TiV₂O₄ in Fd3̄m by r²SCAN+U -> largest atomic moment 2.13 μB, magnetisation 0.00 T, lead of parallel spins over the best other order -210 meV per magnetic atom
MgIn₂P₄ in I4̄2d, temperature: 300, grain: 20 by Boltzmann equation in r²SCAN+rVV10 -> mean lattice thermal conductivity at 300 K by the Boltzmann equation in r2SCAN 6.42 W/(m K), lattice thermal conductivity in its worst direction at 300 K by the Boltzmann equation in r2SCAN 6.19 W/(m K), ratio of the best direction's lattice thermal conductivity to the worst's at 300 K by the Boltzmann equation in r2SCAN 1.11, mean width of the phonons, as a share of their frequency, at 300 K by the Boltzmann equation in r2SCAN 1.21 %, share of the lattice thermal conductivity that is tunnelling between modes at 300 K by the Boltzmann equation in r2SCAN 2.34 %, mean lattice thermal conductivity in r2SCAN with dispersion forces at 300 K in grains of 20 nm 1.33 W/(m K)
Be₃TeSe₂ in Imm2, temperature: 300 by Boltzmann equation in r²SCAN+rVV10 -> mean lattice thermal conductivity at 300 K by the Boltzmann equation in r2SCAN 47.63 W/(m K), lattice thermal conductivity in r2SCAN with dispersion forces at 300 K in the worst direction 40.3 W/(m K), ratio of the best direction's lattice thermal conductivity to the worst's at 300 K by the Boltzmann equation in r2SCAN 1.45, mean width of the phonons, as a share of their frequency, at 300 K by the Boltzmann equation in r2SCAN 0.25 %, share of the lattice thermal conductivity that is tunnelling between modes at 300 K by the Boltzmann equation in r2SCAN 0.13 %
Pb₂Sb₂Si₂O₉ in P2₁/c by r2SCAN meta-GGA -> density 5.34 g/cm³, cohesive energy 5.03 eV/atom
PdPS in Pbcn by r²SCAN+rVV10 -> density 5.18 g/cm³, energy above competing phases -60 meV/atom, cohesive energy 4.20 eV/atom [experiment: density 5.23 g/cm³ (PdPS type, 298 K, X-ray density)]
ScZr₂B₄C in R3̄m by r2SCAN meta-GGA -> calculated band gap 0.00 eV
Sr₄PbO₅ in I4 by r2SCAN meta-GGA -> volume 17.3 Å³ per atom
Y₂WN₄ in Pnma by r2SCAN meta-GGA -> mean linear thermal expansion at 300 K in the full quasi-harmonic approximation by r2SCAN 6.1 10⁻⁶/K, share of the positive part of the expansion at 300 K that modes with a negative Grüneisen parameter cancel, by r2SCAN 1 %, thermal pressure coefficient from 300 to 1000 K by r2SCAN 2.70 MPa/K
MgFe₃Al₂Si₂N₈ in P4̄ by r2SCAN meta-GGA -> density 4.04 g/cm³, energy above competing phases 78 meV/atom, cohesive energy 5.32 eV/atom, states at Fermi level 0.44 per eV per atom
Sr2PtCuSb2 in P-6m2 by r2SCAN meta-GGA -> resistivity at 300 K of a square wire 8 nm wide in r2SCAN 35.6 μΩ cm
Pb₃GeTe₃S in R3m, temperature: 300 by derived from AMSET without the carriers' screening of phonons (r²SCAN's bands fitted to HSE06's, with spin-orbit coupling), and from the phonons' Boltzmann equation (r²SCAN+rVV10) -> peak figure of merit with holes at 300 K for the calculated lattice 0.19
Ba₄Pt₃Si₁₆P₄ in R3c, spin-paired calculation by r²SCAN+rVV10 -> volume 20.1 Å³ per atom
K₈Ba₇Cu₈O₁₅ in Pm by r²SCAN+U -> volume 19.6 Å³ per atom
Li₅NbO₅ in C2/m by DD-r²SCANH with spin-orbit coupling -> excess of the least direct gap over the band gap by DD-r2SCANH 0.13 eV
InZrS₃ in P3̄1m by r²SCAN+rVV10 -> shear modulus 19 GPa, Young's modulus 44 GPa
Ba4Al7Ge16 in P-43n by r2SCAN meta-GGA -> density 4.93 g/cm³, cohesive energy 3.90 eV/atom, states at Fermi level 0.207 per eV per atom
Ni3PdZn4 in I4/mmm by r2SCAN meta-GGA -> resistivity at 300 K 4.2 μΩ cm
NdB2C in Pbam by r2SCAN meta-GGA -> volume 11.8 Å³ per atom
CuRhO₂ in P6₃/mmc, temperature: 500 by r²SCAN+U -> lattice thermal conductivity in its best direction at 500 K by the Boltzmann equation in r2SCAN+U 40.04 W/(m K), mean lattice thermal conductivity with one isotope of each element at 500 K by the Boltzmann equation in r2SCAN+U 40.13 W/(m K), share of the heat-carrying phonons' scattering that is by four-phonon collisions at 500 K by the Boltzmann equation in r2SCAN+U 21.8 %, free path beyond which half of the heat is carried at 500 K by the Boltzmann equation in r2SCAN+U 44.4 nm, lattice thermal conductivity along a at 500 K by the Boltzmann equation in r2SCAN+U 39.33 W/(m K), lattice thermal conductivity along b at 500 K by the Boltzmann equation in r2SCAN+U 39.33 W/(m K)
Li15Cu9Ti8Ge4O36 in P-1 by r²SCAN+U -> shear modulus 58 GPa, Young's modulus 148 GPa
Zn₂I₅Cl in Pmma, (0 1 1) facet by r2SCAN meta-GGA -> surface energy 0.05 J/m²
NaGdMnTiO6 in Pc by HSE06, on the structure from r²SCAN, of the electrons alone, at long wavelengths -> birefringence in HSE06 0.021, refractive index in HSE06 2.414
Ti₃Al₂O in P4₁32, spin-orbit: if heavy by phonons alone in r²SCAN, at 300 K -> phonon-limited resistivity at 300 K 105.73 μΩ cm, mean free path of electrons at 300 K in r2SCAN, with any correction for spin-orbit coupling 4.1 nm
LiAu₂Ge in Fm3̄m by r2SCAN meta-GGA -> root-mean-square Fermi velocity 9.42 10⁵ m/s, plasma frequency along a 5.60 eV, plasma frequency along b 5.60 eV, plasma frequency along c 5.60 eV